Simulation summary

formula & symmetry & case & theory & remark & defect formation enthalpy ΔH_f [eV] \\
\hline
monoclinic HfO2 & P21/c & neutral Hf interstitial, 24-atom cell, Hf-rich & MACE-MPA-0 (machine-learned potential) & - & 5.29 \\
HgZnSeTe & R3m, No. 160 & neutral Te_Se defect, supercell size: 28 atoms, reference: pure elements & DFT (PBEsol) & - & 0.35 \\
MnBi2Te4 & - & neutral Bi_Te defect (next to 3 Mn) in a sheet, supercell of 28 atoms at an in-plane biaxial strain of +0.8%, chemical potentials of the pure elements & WC & doubtful: it includes the strain energy of another functional's geometry & 1.15 \\
HfZr3O8 & Pmm2, No. 25 & neutral V_O defect (site 2 of 6), supercell size: 24 atoms, reference: pure elements & MACE-MPA-0 (machine-learned potential) & - & 5.72 \\
Al4N2SbP & Pm & neutral Al vacancy (site 1 of 4), 32-atom cell, from the pure elements & PBE+D3 & doubtful: it includes the strain energy of another functional's geometry & 0.87 \\
PtS2 & - & neutral S_Pt defect in a sheet, Pt-rich case, periodic cell with 36 atoms & LAK & doubtful: it includes the strain energy of another functional's geometry & 4.25 \\
Sc2GaAlN4 & I-4, No. 82 & neutral V_Sc defect (site 2 of 2), supercell size: 32 atoms, reference: pure elements & SevenNet-0+D3(BJ) (machine-learned potential) & - & 9.29 \\
YSc3AlN5 & R3m, No. 160 & neutral N_i defect, supercell size: 30 atoms, reference: pure elements & AM05 & doubtful: it includes the strain energy of another functional's geometry & 2.31 \\
Li2MgPb & P63/mmc, No. 194 & neutral Li_Pb defect, supercell size: 24 atoms, reference: pure elements & PBE+D3 & doubtful: it includes the strain energy of another functional's geometry & 1.74 \\
AgSbTe2 & R-3m & neutral Te-on-Ag antisite, 28-atom cell, from the pure elements & DFT-LDA & doubtful: it includes the strain energy of another functional's geometry & 0.23 \\
Zn6SSe5 & P3m1 & neutral Se vacancy (site 5 of 5), 36-atom cell, from the pure elements & DFT (PBEsol) & - & 3.50 \\
ZrTiN2 & Cmmm & neutral Ti vacancy (site 2 of 2), 32-atom cell, from the pure elements & DFT-LDA & doubtful: it includes the strain energy of another functional's geometry & 3.93 \\
In2CS & R3m, No. 160 & neutral V_C defect, supercell size: 28 atoms, reference: pure elements & DFT (PBEsol) & - & -0.77 \\
NbMoAl10 & R-3, No. 148 & neutral Al_Mo defect, supercell size: 48 atoms, reference: pure elements & DFT (PBE) & - & 2.28 \\
LiNiP2O7 & C2, No. 5 & neutral V_O defect (site 2 of 4), supercell size: 33 atoms, reference: pure elements & r2SCAN meta-GGA & - & 0.70 \\
Zn2SSe & P3m1, No. 156 & neutral V_Zn defect (next to 3 S and 1 Se), biaxially strained by +3% in the (0001) plane, supercell of 36 atoms, pure-element chemical potentials & DFT (PBEsol) & - & 3.61 \\